alpha-quartz silicon dioxide [No. 154], pair made of carbon substituting for oxygen and phosphorus substituting for silicon, total spin moment of 0 μB in the +3 charge state and 1 μB in the +2 charge state / HSE06 (remark: one charge is never the lowest (negative U); the pair isn't bound at some charges; an unsure charge correction; such energies were too low in their lab check) / vertical transition energy for radiative electron capture, initial charge state +3 3.61 eV / optical ionization energy (vertical) for hole detrapping from charge +3 4.22 eV
monoclinic ZrO2 [P21/c], In on Zr's site, charge 0, spin 1/2, about C1 symmetry, nucleus: O with 2 Zr at 2.09 to 2.13 Å and 1 O at 2.33 Å, with the most spin / HSE06 (remark: a lower, rearranged state exists) / ¹⁷O isotropic hyperfine coupling constant -46.9 MHz / axial component of the ¹⁷O hyperfine tensor, (A∥ − A_iso)/2 -101 MHz / oxygen-17 quadrupole coupling constant (QCC) -12.1 MHz / nuclear quadrupole coupling asymmetry η 0.28 / net spin within the atom's Voronoi cell 0.655 electrons / s-orbital spin population in the atom's PAW sphere 0.011 electrons